Q: What does r2SCAN+rVV10 give for Cs3Sc2Cl9 (R-3c, no. 167)?
A: The cesium 5p occupation number per atom is 6.0, the occupied Cs 5p band centre relative to the VBM is -5.73 eV, the scandium 3d occupation number per atom is 1.5, the chlorine 3p occupation number per atom is 5.6 and the occupied Cl 3p band centre relative to the VBM is -1.19 eV.

Task: estimate the DFT (r2SCAN) result for Zr6CON (P4_2nm, no. 102).
Answer: zirconium 4d occupation number per atom 2.9, occupied Zr 4d band center relative to the Fermi level -2.01 eV, carbon 2p occupation number per atom 3.3, occupied C 2p band center relative to the Fermi level -3.37 eV, oxygen 2p occupation number per atom 4.8 and occupied O 2p band center relative to the Fermi level -7.05 eV

Task: estimate the DFT (r2SCAN) result for Mg2ZrS4 (P4122).
Answer: zirconium 4d occupation number per atom 2.5, sulfur 3p occupation number per atom 5.1 and occupied S 3p band centre relative to the VBM -1.87 eV

Task: estimate the r2SCAN+U result for KNiInF6 (P-31c).
Answer: potassium 3p occupation number per atom 6.0, occupied K 3p band centre relative to the VBM -9.91 eV, indium 5s occupation number per atom 0.4, occupied In 5s band centre relative to the VBM -5.01 eV, indium 5p occupation number per atom 0.5 and occupied In 5p band centre relative to the VBM -3.47 eV

Q: What does r2SCAN+rVV10 give for BaCaMgSb2 (Cmc2_1, no. 36)?
A: The barium 5p occupation number per atom is 6.0, the occupied Ba 5p band centre relative to the VBM is -13.78 eV, the antimony 5s occupation number per atom is 1.8, the occupied Sb 5s band centre relative to the VBM is -8.71 eV, the antimony 5p occupation number per atom is 5.0 and the occupied Sb 5p band centre relative to the VBM is -1.79 eV.

Task: estimate the DFT (r2SCAN) result for ScNi2Ge3 (I4/mmm).
Answer: scandium 3d occupation number per atom 1.8, occupied Sc 3d band center relative to the Fermi level -2.09 eV, nickel 3d occupation number per atom 8.9, occupied Ni 3d band center relative to the Fermi level -2.38 eV, germanium 4s occupation number per atom 1.4 and occupied Ge 4s band center relative to the Fermi level -9.20 eV

Q: What does DFT (r2SCAN) give for ThZr2F12 (C2/m, no. 12)?
A: The fluorine 2p occupation number per atom is 5.5 and the occupied F 2p band centre relative to the VBM is -1.69 eV.

Q: What does DFT (r2SCAN) give for KVO(SO4)2 (P2_12_12_1, no. 19)?
A: The potassium 3p occupation number per atom is 6.0, the occupied K 3p band centre relative to the VBM is -10.57 eV, the vanadium 3d occupation number per atom is 2.9, the occupied V 3d band centre relative to the VBM is -3.63 eV, the sulfur 3p occupation number per atom is 1.2 and the occupied S 3p band centre relative to the VBM is -5.98 eV.

Task: estimate the r2SCAN+U result for Rb3CeF6 (Fm-3m).
Answer: rubidium 4p occupation number per atom 6.0, occupied Rb 4p band centre relative to the VBM -12.46 eV, cerium 5d occupation number per atom 1.0, occupied Ce 5d band centre relative to the VBM -6.14 eV, cerium 4f occupation number per atom 1.2 and occupied Ce 4f band centre relative to the VBM -0.57 eV

Q: What does DFT (r2SCAN) give for Ba3AlO4F (Pnma, no. 62)?
A: The fluorine 2p occupation number per atom is 5.8 and the occupied F 2p band centre relative to the VBM is -3.53 eV.

Task: estimate the r2SCAN+U result for ZnMnRuO6 (P42nm).
Answer: oxygen 2p occupation number per atom 4.9 and occupied O 2p band centre relative to the VBM -3.55 eV

Task: estimate the r2SCAN+U result for K4PaU3O12 (Im-3m, no. 229).
Answer: potassium 3p occupation number per atom 6.0, occupied K 3p band centre relative to the VBM -12.91 eV, protactinium 6d occupation number per atom 1.6, occupied Pa 6d band centre relative to the VBM -3.79 eV, protactinium 5f occupation number per atom 1.5 and occupied Pa 5f band centre relative to the VBM -2.64 eV